Simulation summary

When Li5NaCl6 (space group C2/m) is calculated with r2SCAN, the principal component of the electric field gradient at the sodium site is 0.082 ×10²¹ V/m², the electric field gradient asymmetry η at the sodium nucleus is 0.71, the magnitude of the Na quadrupole coupling constant is 0.206 MHz and the highest ν_NQR(Na) is 0.111 MHz.
When CuRh2Ca2Si3 (space group Amm2) is calculated with r2SCAN, the mean atoms-in-molecules (AIM) charge on Ca is 1.41 e, the mean atoms-in-molecules (AIM) charge on Rh is -1.02 e, the mean atoms-in-molecules (AIM) charge on Cu is -0.64 e and the mean atoms-in-molecules (AIM) charge on Si is -0.04 e.
When Sn2Au5Ba (space group Immm) is calculated with r2SCAN, the electronic density of states at the Fermi level N(EF) is 0.36 per eV per atom.
When C20H12ClFO2S (space group P-1) is calculated with r2SCAN with spin–orbit coupling, the valence-band spin splitting is 0.00 meV, the linear spin-splitting coefficient for holes is 0.00 eV Å, the conduction-band spin splitting is 0.00 meV and the spin-splitting coefficient αCB is 0.00 eV Å.
When M-yttrium orthoniobate is calculated with r2SCAN, the elastic modulus c11 is 234 GPa, the elastic modulus c12 is 75.6 GPa, the elastic modulus c13 is 153 GPa, the elastic modulus c22 is 232 GPa, the elastic modulus c23 is 89.2 GPa and the elastic modulus c33 is 278 GPa.
We ran r2SCAN on LiMgPS4 (space group I-4) and found that its valence-band hole effective mass within the ab plane is 1.9 m₀ and its hole eff. mass (c direction) is 1.9 m₀.
When Li2MnVP2O10H2 (space group P-1) is calculated with r2SCAN+U, the calculated electronic band gap is 1.2 eV.
When Y2RuSn2 (space group Ibam) is calculated with r2SCAN, the calculated electronic band gap is 0.0 eV.
When Cu2Au6Ge (space group C2/m) is calculated with r2SCAN, the DOS at the Fermi level (SOC included) is 0.30 per eV per atom.
When CdSr6Li2 (space group Fmmm) is calculated with r2SCAN, the Drude plasma frequency is 1.70 eV, the square root of the mean-square Fermi velocity is 2.33 ×10⁵ m/s, the bulk resistivity × electron mean free path is 43.4 ×10⁻¹⁶ Ω m², the ωp,min is 1.67 eV, the ħω_p (max) is 1.74 eV and the resistivity–mean free path product along the best axis is 42.7 ×10⁻¹⁶ Ω m².
When La5Ir2O12 (space group C2/m) is calculated with r2SCAN, the shear elastic modulus is 54.4 GPa, the tensile modulus is 145 GPa, the Poisson ratio (ν) is 0.33, the ρ is 7.20 g/cm³, the K is 139 GPa and the universal anisotropy index A^U is 0.27.
When C4H7LiO6 (space group P21/c) is calculated with HSE06, the calculated electronic band gap is 4.5 eV.
We ran r2SCAN on Ni5ScB2 (space group Immm) and found that its principal component of the electric field gradient at the scandium site is -1.26 ×10²¹ V/m², its electric field gradient asymmetry η at the scandium nucleus is 0.30, its magnitude of the Sc quadrupole coupling constant is 6.69 MHz, its highest ν_NQR(Sc) is 1.42 MHz, its principal component of the electric field gradient at the boron site is 0.55 ×10²¹ V/m² and its electric field gradient asymmetry η at the boron nucleus is 0.46.
We ran r2SCAN on Ag2MnAsS4 (space group I-4) and found that its silver 4d occupation number per atom is 9.8, its occupied Ag 4d band center relative to the Fermi level is -3.62 eV, its manganese 3d occupation number per atom is 5.3, its occupied Mn 3d band center relative to the Fermi level is -2.97 eV, its arsenic 4s occupation number per atom is 1.8 and its occupied As 4s band center relative to the Fermi level is -11.68 eV.
When MnMg3O4 (space group Pmmm) is calculated with r2SCAN+U, the average electron effective mass is 0.36 m₀.
We ran r2SCAN+rVV10 on RuSn6Bi2 (space group P-62m) and found that its color coordinate L* is 84, its a* coordinate in CIELAB color space is 1, its b* (CIELAB color) is -1 and its C*ab is 2.